RPBE//rev-vdW-DF2 run on surface-bound CH₃NH₂ on PtSi (011) in the b < a < c axis setting, Si-terminated (remark: the same calculation in rev-vdW-DF2 missed its lab check on binding energies) finished: harmonic Gibbs free energy of adsorption at 10 Pa and 200 °C = 0.38 eV, harmonic Gibbs free energy of adsorption at 10 Pa and 300 °C = 0.63 eV, harmonic Gibbs free energy of adsorption at 10 Pa and 400 °C = 0.87 eV